Bi2Se2S (R-3m), electrons by HSE06 + SOC => Seebeck coefficient S at T = 600 K and doping concentration 1e+18 cm⁻³ -149 μV/K, Seebeck coefficient S at T = 600 K and doping concentration 1e+19 cm⁻³ -159 μV/K, Seebeck coefficient S at T = 600 K and doping concentration 1e+20 cm⁻³ -75 μV/K